With r2SCAN, we obtain for orthorhombic PtSi₂ (space group Pnnm) a permittivity at 633 nm (ε1) of 14 and a permittivity at 633 nm (ε2) of 6.7.

Calculations on tetragonal ScNiCu₂ (space group I4/mmm) with r2SCAN yield a permittivity at 633 nm (ε1) of 6.1 and a permittivity at 633 nm (ε2) of 25.